Relaxed structures from a DFT study of interstitial Na at the perfect basal screw dislocation in ZnO (P63mc)

They can include metastable forms and reference structures, such as a clean host or a free molecule. Learned potentials proposed many of the starting structures, and made any amorphous part.

The defect in the perfect supercell (NaO288Zn288), relaxed in r2SCAN:
577
Lattice="16.8108 -15.6338 0 16.8108 15.6338 0 0 0 12.941" pbc="T T T"
Zn 14.927 -13.048 0.022
O 14.951 -11.071 0.004
O 20.559 -10.992 0.003
Zn 13.079 -10.438 0.006
Zn 18.671 -10.402 0.019
O 13.086 -8.463 0.002
O 18.679 -8.438 0.005
Zn 9.352 -7.839 -0.001
Zn 14.949 -7.824 0.012
Zn 20.547 -7.808 0.003
O 14.954 -5.85 0.004
O 26.139 -5.854 0.002
O 20.547 -5.836 0.002
Zn 7.491 -5.246 0.005
Zn 13.086 -5.226 0.001
Zn 18.679 -5.209 0.004
Zn 24.277 -5.21 0.003
O 7.501 -3.265 0.011
O 18.679 -3.234 0.001
O 24.273 -3.236 0.002
O 29.876 -3.243 0.001
Zn 9.371 -2.634 -0.001
Zn 14.953 -2.614 0
Zn 20.545 -2.603 0.002
Zn 26.141 -2.613 0.002
O 9.389 -0.655 0.003
O 14.954 -0.637 0
O 20.544 -0.627 0.001
Zn 7.541 -0.025 0.024
Zn 13.089 -0.013 -0.001
Zn 18.678 0.001 0
Zn 24.273 -0.001 0
Zn 29.896 -0.026 0.004
O 18.676 1.979 -0.001
O 24.277 1.977 0
O 29.882 1.954 0.008
Zn 20.543 2.609 -0.001
Zn 26.145 2.597 0.002
O 26.152 4.576 0.002
Zn 18.677 5.218 -0.001
Zn 24.285 5.207 0
O 13.062 7.17 -0.001
O 18.677 7.199 0
Zn 9.33 7.804 -0.001
Zn 13.06 10.41 0.002
Zn 18.667 10.492 0.018
Zn 14.934 13.012 0.009
Zn 3.793 2.719 0.087
O 18.651 12.518 0.059
Na 1.66 -0.525 0.402
O 15.878 -13.691 1.624
Zn 17.75 -13.092 1.611
O 12.146 -11.065 1.62
O 17.756 -11.107 1.61
Zn 15.888 -10.451 1.625
Zn 21.496 -10.395 1.646
O 10.283 -8.46 1.619
O 15.888 -8.474 1.621
O 21.48 -8.433 1.623
Zn 12.152 -7.837 1.621
Zn 17.745 -7.817 1.628
Zn 23.353 -7.816 1.617
O 12.156 -5.86 1.618
O 6.532 -5.845 1.613
O 17.75 -5.845 1.622
O 23.345 -5.843 1.619
Zn 10.29 -5.235 1.617
Zn 15.883 -5.216 1.621
Zn 21.479 -5.212 1.622
Zn 27.073 -5.224 1.619
O 10.294 -3.257 1.618
O 4.664 -3.217 1.586
O 15.884 -3.241 1.618
O 21.476 -3.236 1.619
O 27.069 -3.247 1.619
Zn 6.546 -2.624 1.608
Zn 12.16 -2.624 1.618
Zn 17.749 -2.606 1.619
Zn 23.342 -2.607 1.619
Zn 28.938 -2.624 1.623
O 6.529 -0.641 1.592
O 12.162 -0.645 1.619
O 17.75 -0.63 1.619
O 23.34 -0.63 1.617
O 28.934 -0.643 1.609
Zn 4.662 -0.006 1.554
Zn 10.303 -0.018 1.625
Zn 15.884 -0.005 1.617
Zn 21.475 0.002 1.617
Zn 27.067 -0.011 1.615
O 4.684 1.969 1.629
O 10.267 1.96 1.608
O 15.876 1.973 1.614
O 21.476 1.981 1.616
O 27.077 1.967 1.62
Zn 6.56 2.595 1.624
Zn 12.138 2.589 1.612
Zn 17.743 2.606 1.615
Zn 23.344 2.605 1.618
Zn 28.942 2.591 1.621
O 6.534 4.568 1.616
O 12.129 4.565 1.613
O 17.741 4.585 1.615
O 23.347 4.584 1.617
Zn 10.263 5.194 1.612
Zn 15.873 5.205 1.616
Zn 21.479 5.21 1.612
Zn 27.088 5.197 1.62
O 10.259 7.17 1.615
O 15.871 7.187 1.617
O 21.478 7.191 1.603
Zn 12.128 7.798 1.616
Zn 17.739 7.818 1.613
Zn 23.349 7.806 1.615
O 12.129 9.775 1.616
O 17.735 9.806 1.616
Zn 15.83 10.342 1.627
Zn 21.481 10.426 1.612
O 15.775 12.308 1.636
Zn 32.564 -0.036 1.717
Zn 17.635 12.869 1.777
O 17.428 14.768 2.12
O 18.68 -13.691 3.243
O 14.952 -11.08 3.24
O 20.546 -11.072 3.233
Zn 13.083 -10.446 3.239
Zn 18.673 -10.449 3.235
O 13.087 -8.468 3.236
O 18.679 -8.473 3.235
O 24.273 -8.46 3.235
Zn 9.346 -7.834 3.234
Zn 14.953 -7.838 3.238
Zn 20.539 -7.816 3.242
O 9.346 -5.855 3.231
O 14.956 -5.861 3.236
O 26.139 -5.855 3.236
O 20.545 -5.844 3.239
Zn 7.481 -5.23 3.229
Zn 13.089 -5.231 3.236
Zn 18.679 -5.211 3.24
Zn 24.276 -5.216 3.238
O 13.091 -3.253 3.234
O 29.84 -3.265 3.25
O 7.48 -3.249 3.22
O 18.68 -3.237 3.236
O 24.27 -3.24 3.237
Zn 3.727 -2.628 3.221
Zn 9.352 -2.63 3.227
Zn 14.955 -2.615 3.236
Zn 20.547 -2.605 3.237
Zn 26.138 -2.616 3.237
O 3.712 -0.638 3.175
O 9.341 -0.649 3.225
O 14.955 -0.637 3.236
O 20.547 -0.628 3.236
O 26.134 -0.637 3.233
Zn 7.475 -0.026 3.217
Zn 13.09 -0.013 3.235
Zn 18.681 0.001 3.234
Zn 24.268 -0.004 3.235
O 7.478 1.952 3.232
O 13.073 1.965 3.23
O 18.676 1.979 3.233
O 24.276 1.974 3.235
O 29.873 1.974 3.244
Zn 3.731 2.586 3.247
Zn 9.347 2.588 3.232
Zn 14.941 2.595 3.231
Zn 20.544 2.607 3.234
Zn 26.144 2.597 3.238
O 9.334 4.563 3.233
O 14.935 4.574 3.231
O 20.545 4.586 3.232
O 26.152 4.575 3.237
Zn 7.472 5.2 3.236
Zn 13.063 5.188 3.232
Zn 18.676 5.206 3.233
Zn 24.284 5.202 3.235
O 13.055 7.164 3.235
O 18.675 7.189 3.231
O 24.285 7.182 3.231
Zn 9.332 7.803 3.235
Zn 14.925 7.776 3.244
Zn 20.553 7.792 3.231
O 20.565 9.771 3.225
Zn 13.052 10.396 3.243
Zn 14.938 -13.059 3.252
O 31.609 -0.659 3.32
Zn 1.828 -0.037 3.343
Zn 29.782 -0.002 3.266
O 14.914 9.75 3.256
Zn 18.685 10.341 3.264
O 18.709 12.307 3.307
Zn 14.894 13.009 3.257
Zn 21.48 -10.43 4.85
O 6.545 -5.851 4.846
Zn 10.287 -5.233 4.847
O 10.287 -3.254 4.842
O 4.68 -3.244 4.833
Zn 6.55 -2.631 4.84
Zn 12.155 -2.625 4.847
O 6.535 -0.65 4.832
O 12.15 -0.646 4.847
Zn 4.669 -0.035 4.805
Zn 10.284 -0.022 4.839
Zn 15.887 -0.003 4.85
O 4.673 1.945 4.847
O 10.276 1.956 4.847
Zn 6.541 2.586 4.844
Zn 12.144 2.589 4.85
O 6.532 4.561 4.85
Zn 23.353 7.803 4.85
Zn 21.488 10.406 4.844
O 15.882 -13.695 4.863
Zn 17.739 -13.055 4.869
O 12.147 -11.062 4.86
O 17.751 -11.081 4.86
Zn 15.88 -10.446 4.858
O 10.282 -8.459 4.851
O 15.886 -8.471 4.855
O 21.476 -8.458 4.853
Zn 12.152 -7.839 4.853
Zn 17.75 -7.834 4.855
Zn 23.344 -7.823 4.852
O 12.153 -5.861 4.851
O 17.753 -5.858 4.854
O 23.343 -5.849 4.854
Zn 15.886 -5.225 4.853
Zn 21.479 -5.212 4.855
Zn 27.067 -5.228 4.857
O 27.052 -3.252 4.86
O 15.888 -3.248 4.851
O 21.476 -3.236 4.855
Zn 17.75 -2.606 4.853
Zn 23.343 -2.608 4.856
Zn 28.918 -2.625 4.864
O 17.752 -0.629 4.853
O 23.342 -0.63 4.856
O 28.883 -0.649 4.884
Zn 32.659 -0.052 4.859
Zn 21.476 0.001 4.854
Zn 27.03 -0.005 4.867
O 15.875 1.975 4.851
O 21.475 1.979 4.853
O 27.075 1.972 4.859
Zn 17.745 2.602 4.852
Zn 23.345 2.6 4.854
Zn 28.943 2.596 4.867
O 12.134 4.565 4.854
O 17.744 4.581 4.853
O 23.35 4.578 4.852
Zn 10.268 5.194 4.851
Zn 15.868 5.183 4.855
Zn 21.482 5.198 4.853
Zn 27.088 5.197 4.855
O 10.258 7.169 4.854
O 15.863 7.159 4.86
O 21.485 7.177 4.851
Zn 12.127 7.794 4.855
Zn 17.73 7.772 4.86
O 17.723 9.748 4.868
O 12.119 9.77 4.861
Zn 15.861 10.392 4.857
O 15.863 12.37 4.858
Zn 17.73 12.999 4.87
O 0.9 -0.668 4.954
Zn 3.738 -2.638 6.449
Zn 7.486 -0.026 6.439
O 18.691 -13.665 6.507
Zn 14.949 -13.059 6.479
O 14.957 -11.081 6.48
O 20.549 -11.065 6.47
Zn 13.087 -10.444 6.476
Zn 18.677 -10.444 6.477
O 13.088 -8.467 6.471
O 18.68 -8.469 6.475
O 24.272 -8.46 6.47
Zn 9.348 -7.836 6.468
Zn 14.953 -7.835 6.471
Zn 20.543 -7.82 6.468
O 9.351 -5.857 6.465
O 14.956 -5.859 6.47
O 26.138 -5.855 6.477
O 20.546 -5.847 6.471
Zn 7.485 -5.233 6.461
Zn 13.088 -5.23 6.466
Zn 18.681 -5.212 6.468
Zn 24.274 -5.218 6.473
O 7.488 -3.252 6.453
O 13.091 -3.253 6.461
O 29.86 -3.258 6.476
O 18.68 -3.237 6.47
O 24.267 -3.242 6.476
Zn 9.358 -2.63 6.46
Zn 14.955 -2.615 6.465
Zn 20.546 -2.603 6.471
Zn 26.134 -2.617 6.481
O 3.751 -0.65 6.451
O 31.701 -0.66 6.478
O 9.349 -0.65 6.457
O 14.957 -0.637 6.465
O 20.546 -0.626 6.473
O 26.125 -0.639 6.491
Zn 1.897 -0.003 6.456
Zn 13.093 -0.013 6.457
Zn 18.68 0.002 6.472
Zn 24.263 -0.003 6.48
Zn 29.844 -0.019 6.474
O 7.477 1.952 6.459
O 13.073 1.964 6.469
O 18.675 1.98 6.472
O 24.274 1.975 6.474
O 29.889 1.961 6.479
Zn 3.749 2.599 6.451
Zn 9.346 2.588 6.461
Zn 14.942 2.593 6.472
Zn 20.544 2.602 6.472
Zn 26.142 2.598 6.478
O 9.332 4.564 6.469
O 14.935 4.571 6.477
O 20.547 4.581 6.473
O 26.152 4.575 6.473
Zn 7.47 5.2 6.464
Zn 13.066 5.193 6.472
Zn 18.677 5.199 6.476
Zn 24.284 5.2 6.47
O 13.06 7.17 6.474
O 18.678 7.179 6.48
O 24.288 7.179 6.467
Zn 9.331 7.803 6.472
Zn 14.928 7.793 6.473
Zn 20.549 7.798 6.468
O 14.924 9.77 6.475
O 20.554 9.779 6.462
Zn 13.056 10.399 6.474
Zn 18.679 10.374 6.466
O 18.695 12.35 6.469
Zn 14.914 12.998 6.468
O 0.851 -0.716 7.964
Zn 4.708 -0.014 8.042
O 15.898 -13.683 8.11
Zn 17.756 -13.057 8.127
O 12.147 -11.068 8.091
O 17.761 -11.091 8.111
Zn 15.887 -10.442 8.093
Zn 21.49 -10.412 8.072
O 10.284 -8.461 8.085
O 15.889 -8.468 8.09
O 21.478 -8.446 8.088
Zn 12.152 -7.836 8.086
Zn 17.746 -7.813 8.082
Zn 23.349 -7.821 8.089
O 6.543 -5.854 8.077
O 12.158 -5.859 8.085
O 17.75 -5.842 8.086
O 23.343 -5.847 8.091
Zn 10.291 -5.237 8.08
Zn 15.882 -5.215 8.085
Zn 21.479 -5.208 8.085
Zn 27.073 -5.225 8.093
O 10.298 -3.259 8.07
O 4.685 -3.24 8.072
O 15.883 -3.24 8.085
O 21.474 -3.234 8.089
O 27.072 -3.247 8.095
Zn 6.561 -2.636 8.07
Zn 12.163 -2.625 8.079
Zn 17.749 -2.606 8.087
Zn 23.34 -2.606 8.093
Zn 28.939 -2.623 8.096
O 6.56 -0.651 8.074
O 12.171 -0.647 8.076
O 17.75 -0.629 8.088
O 23.337 -0.629 8.098
O 28.941 -0.644 8.11
Zn 10.314 -0.016 8.054
Zn 15.883 -0.006 8.086
Zn 21.473 0.003 8.094
Zn 27.074 -0.012 8.099
Zn 32.623 -0.026 8.072
O 4.687 1.96 8.069
O 10.268 1.961 8.085
O 15.876 1.972 8.089
O 21.475 1.981 8.092
O 27.079 1.967 8.092
Zn 6.561 2.597 8.069
Zn 12.14 2.592 8.086
Zn 17.742 2.605 8.091
Zn 23.343 2.604 8.093
Zn 28.946 2.588 8.092
O 6.535 4.567 8.086
O 12.131 4.568 8.091
O 17.741 4.584 8.095
O 23.349 4.583 8.09
Zn 10.265 5.195 8.088
Zn 15.871 5.203 8.091
Zn 21.48 5.207 8.091
Zn 27.09 5.195 8.089
O 10.261 7.171 8.091
O 15.87 7.183 8.093
O 21.481 7.187 8.092
Zn 12.13 7.8 8.092
Zn 17.738 7.806 8.094
Zn 23.353 7.799 8.084
O 12.129 9.777 8.098
O 17.738 9.791 8.099
Zn 15.855 10.385 8.091
Zn 21.489 10.405 8.075
O 15.845 12.366 8.092
Zn 17.712 12.93 8.051
Zn 1.821 -0.14 9.447
Zn 7.576 -0.019 9.633
Zn 3.777 2.647 9.641
Zn 14.924 -13.041 9.704
O 14.95 -11.067 9.71
O 20.55 -11.045 9.701
Zn 13.076 -10.438 9.707
Zn 18.687 -10.39 9.7
O 13.086 -8.462 9.705
O 24.271 -8.465 9.709
O 18.683 -8.43 9.705
Zn 9.353 -7.841 9.705
Zn 14.948 -7.822 9.699
Zn 20.55 -7.797 9.7
O 9.36 -5.862 9.701
O 26.138 -5.855 9.709
O 14.954 -5.848 9.703
O 20.547 -5.829 9.706
Zn 7.493 -5.253 9.689
Zn 13.085 -5.226 9.703
Zn 18.677 -5.207 9.706
Zn 24.276 -5.211 9.706
O 7.509 -3.273 9.671
O 13.087 -3.249 9.701
O 18.678 -3.232 9.706
O 24.273 -3.237 9.709
O 29.881 -3.246 9.714
Zn 3.752 -2.632 9.679
Zn 9.378 -2.638 9.69
Zn 14.953 -2.614 9.704
Zn 20.544 -2.604 9.707
Zn 26.141 -2.612 9.711
O 9.412 -0.659 9.68
O 3.75 -0.614 9.695
O 14.955 -0.637 9.704
O 20.543 -0.627 9.709
O 26.142 -0.635 9.716
O 31.768 -0.638 9.731
Zn 13.089 -0.014 9.7
Zn 18.677 0.001 9.707
Zn 24.276 -0.001 9.711
Zn 29.887 -0.022 9.72
O 7.454 1.952 9.707
O 13.072 1.964 9.703
O 18.676 1.979 9.707
O 24.278 1.977 9.709
O 29.882 1.957 9.71
Zn 9.338 2.589 9.703
Zn 14.94 2.598 9.706
Zn 20.542 2.612 9.709
Zn 26.147 2.596 9.71
O 9.326 4.563 9.707
O 14.937 4.577 9.709
O 20.543 4.592 9.71
O 26.153 4.575 9.708
Zn 7.464 5.195 9.709
Zn 13.068 5.198 9.707
Zn 18.675 5.22 9.711
Zn 24.286 5.205 9.708
O 13.068 7.176 9.71
O 18.676 7.202 9.716
O 24.288 7.186 9.706
Zn 9.33 7.803 9.707
Zn 14.934 7.806 9.713
Zn 20.546 7.82 9.704
O 14.935 9.786 9.722
O 20.549 9.806 9.701
Zn 13.064 10.408 9.712
Zn 18.678 10.418 9.709
O 18.686 12.415 9.698
Zn 14.933 13.014 9.714
O 18.733 -13.746 9.803
O 1.044 -0.56 11.22
Zn 4.966 -0.144 11.212
O 15.863 -13.662 11.33
Zn 17.648 -12.923 11.333
O 12.15 -11.069 11.327
O 17.742 -10.997 11.32
Zn 15.849 -10.401 11.328
Zn 21.486 -10.388 11.311
O 10.287 -8.462 11.323
O 15.878 -8.437 11.325
O 21.478 -8.429 11.32
Zn 12.154 -7.834 11.325
Zn 17.746 -7.81 11.327
Zn 23.351 -7.808 11.323
O 12.158 -5.857 11.322
O 6.544 -5.837 11.319
O 17.75 -5.838 11.325
O 23.345 -5.838 11.325
Zn 10.29 -5.236 11.32
Zn 15.88 -5.218 11.325
Zn 21.479 -5.205 11.326
Zn 27.071 -5.224 11.325
O 10.291 -3.256 11.317
O 4.7 -3.216 11.302
O 15.882 -3.242 11.323
O 21.476 -3.231 11.325
O 27.072 -3.246 11.326
Zn 6.612 -2.701 11.308
Zn 12.16 -2.624 11.32
Zn 17.747 -2.606 11.325
Zn 23.343 -2.604 11.326
Zn 28.937 -2.62 11.328
O 6.745 -0.711 11.287
O 12.166 -0.646 11.32
O 17.748 -0.629 11.324
O 23.341 -0.628 11.326
O 28.95 -0.642 11.333
Zn 10.303 -0.024 11.317
Zn 15.882 -0.004 11.322
Zn 21.475 0.003 11.325
Zn 27.082 -0.01 11.329
Zn 32.742 -0.005 11.326
O 4.573 1.883 11.324
O 10.266 1.955 11.318
O 15.875 1.974 11.322
O 21.476 1.981 11.324
O 27.082 1.968 11.327
Zn 6.515 2.571 11.318
Zn 12.138 2.588 11.32
Zn 17.742 2.606 11.324
Zn 23.343 2.608 11.325
Zn 28.95 2.587 11.33
O 6.512 4.537 11.319
O 12.13 4.565 11.322
O 17.743 4.585 11.325
O 23.345 4.588 11.324
Zn 10.266 5.196 11.322
Zn 15.876 5.207 11.323
Zn 21.478 5.222 11.326
Zn 27.092 5.193 11.326
O 10.262 7.172 11.323
O 15.883 7.187 11.323
O 21.478 7.205 11.327
Zn 12.129 7.804 11.325
Zn 17.742 7.84 11.332
Zn 23.352 7.81 11.322
O 12.126 9.781 11.326
O 17.751 9.83 11.343
Zn 15.872 10.428 11.33
Zn 21.488 10.418 11.317
O 15.9 12.418 11.331
Zn 17.756 13.053 11.307
Zn 2.682 0.743 11.574
O 3.806 -0.566 12.774
O 18.726 -13.637 12.882
O 24.27 -8.465 12.937
O 9.357 -5.86 12.939
O 13.088 -3.25 12.939
Zn 3.755 -2.588 12.906
O 26.138 -0.636 12.939
O 31.787 -0.636 12.939
O 7.451 1.95 12.926
O 13.073 1.965 12.937
Zn 9.334 2.587 12.932
Zn 14.941 2.6 12.939
O 9.323 4.561 12.935
O 14.937 4.579 12.939
O 20.542 4.588 12.938
Zn 7.461 5.195 12.932
Zn 13.066 5.193 12.939
O 24.288 7.187 12.939
Zn 14.929 7.792 12.934
Zn 20.537 7.842 12.939
O 14.924 9.77 12.923
O 20.527 9.833 12.933
